Simulation summary

| formula | space group | case | method | remark | result | experiment |
|---|---|---|---|---|---|---|
| hexagonal HgO | - | - | r²SCAN+SOC | - | undoped carriers of each sign (900 K) 2.9e+16 per cm³ | - |
| MgTiN2 | R-3m, #166 | mobile electrons | r²SCAN+SOC | The undoped crystal's own electrons and holes change the coefficient by 10 μV/K or more up to 10¹⁸ per cm³ at 600 K and up to 10¹⁹ at 900 K, and the second set's often at heavier doping and lower temperature too. Those values hang on the gap, and on giving electrons and holes the same relaxation time. r2SCAN usually makes a gap too narrow. HSE06 gives these bands a gap of 1.27 eV | Seebeck coefficient at 600 K (doping 1e+18 per cm³) -570 μV/K; Seebeck coefficient at 600 K (doping 1e+19 per cm³) -421 μV/K; Seebeck coefficient at 600 K (doping 1e+20 per cm³) -230 μV/K; Seebeck coefficient at 600 K (doping 1e+21 per cm³) -82 μV/K | - |
| TiIrSi | Pnma, #62 | - | r2SCAN | - | rms displacement along one axis at 298 K (Ti) 0.074 Å; rms displacement along one axis at 298 K (Ir) 0.058 Å; rms displacement along one axis at 298 K (Si) 0.066 Å | - |
| PdPS | Pbcn, #60 | - | r²SCAN+rVV10 | - | percent change of axes for 1 percent of volume (a) 0.85; percent change of axes for 1 percent of volume (b) 0.07; percent change of axes for 1 percent of volume (c) 0.08 | - |
| AgBiS2 | R-3m, #166 | - | r2SCAN | - | electronic permittivity 14.6; ionic permittivity 73.6; refractive index 3.83; birefringence 0.474; reflectance below the gap 0.343; electronic polarisability 17.4 Å³ per formula unit | - |
| antiperovskite Sm3InN | - | - | r2SCAN | - | mean on site force constant (Sm) 110 N/m; mean on site force constant (In) 66 N/m; mean on site force constant (N) 119 N/m | - |
| Pb2HgO2Cl2 | C2/m, #12 | at a temperature of 300 K | r²SCAN+rVV10 | - | lattice thermal conductivity 0.99 W/(m K); isotopically pure lattice thermal conductivity 0.99 W/(m K); lattice thermal conductivity in 100 nm grains 0.87 W/(m K); lattice thermal diffusivity 0.56 mm²/s; isochoric heat capacity 1.76 MJ/(m³ K); heat capacity weighted anharmonic linewidth percent of frequency 5.8 | - |
| MgAgAs-type LuNiSb | - | mobile electrons | r²SCAN+SOC | The undoped crystal's own electrons and holes change the coefficient by 10 μV/K or more up to 10¹⁸ per cm³ at 300 K, up to 10¹⁹ at 600 K and up to 10²⁰ at 900 K, and the second set's often at heavier doping and lower temperature too. Those values, of which some even have their sign reversed, hang on the gap, and on giving electrons and holes the same relaxation time. HSE06 gives these bands a gap of 0.31 eV | Seebeck coefficient at 300 K (doping 1e+18 per cm³) -553 μV/K; Seebeck coefficient at 300 K (doping 1e+19 per cm³) -406 μV/K; Seebeck coefficient at 300 K (doping 1e+20 per cm³) -212 μV/K; Seebeck coefficient at 300 K (doping 1e+21 per cm³) -59 μV/K | - |
| Na2CdGe2S6 | Cc, #9 | - | r2SCAN | - | strongest Raman line 325 cm-1; strongest Raman line percent of area 25; strongest Raman line efficiency 470 ×10⁻⁹ per cm per sr; total Raman efficiency 1900 ×10⁻⁹ per cm per sr; mean electronic permittivity 4.38 | - |
| alpha-V2O5 | Pmmn | - | r²SCAN and r²SCAN+rVV10 | - | electronic permittivity 5.26; ionic permittivity 12.9; refractive index 2.29; birefringence 0.507; reflectance below the gap 0.154; electronic polarisability 12.1 Å³ per formula unit | electronic permittivity 4, refractive index 2.42 |
| SrCa2F6 | I4/mmm, #139 | at a temperature of 600 K | r2SCAN | - | lattice thermal conductivity 2.9 W/(m K); isotopically pure lattice thermal conductivity 2.9 W/(m K); lattice thermal conductivity in 100 nm grains 2.5 W/(m K); lattice thermal diffusivity 1.0 mm²/s; isochoric heat capacity 2.80 MJ/(m³ K); heat capacity weighted anharmonic linewidth percent of frequency 7.3 | - |
| BaAg2SnS4 | I222, #23 | - | r2SCAN | - | rms displacement along one axis (Ba, 0 K) 4.4 pm; rms displacement along one axis (Ba, 300 K) 12.2 pm | - |
| LiBaAlF6 | P21/c, #14 | mobile holes (h⁺) | HSE06+SOC | The holes are so heavy that they may hop rather than move in bands, which the calculation assumes | Seebeck coefficient at 600 K (doping 1e+18 per cm³) 902 μV/K; Seebeck coefficient at 600 K (doping 1e+19 per cm³) 704 μV/K; Seebeck coefficient at 600 K (doping 1e+20 per cm³) 505 μV/K; Seebeck coefficient at 600 K (doping 1e+21 per cm³) 307 μV/K | - |
| Li2CdSnS4 | Pmn21, #31 | - | r2SCAN | - | isochoric specific heat at 298 K 0.473 J/(g K) | - |
| Bi2NiGaO6 | R3 | at 300 K | r²SCAN+U | - | lattice thermal conductivity within one 100 nm grain (a) 2.9 W/(m K); lattice thermal conductivity within one 100 nm grain (b) 2.9 W/(m K); lattice thermal conductivity within one 100 nm grain (c) 2.6 W/(m K) | - |
| LaAsS3 | Pna21, #33 | - | r2SCAN | signs depend on the cell's orientation | piezoelectric strain coefficient (d15) -14.0 pC/N; piezoelectric strain coefficient (d24) -26.9 pC/N; piezoelectric strain coefficient (d31) 6.4 pC/N; piezoelectric strain coefficient (d32) -5.8 pC/N; piezoelectric strain coefficient (d33) -3.2 pC/N | - |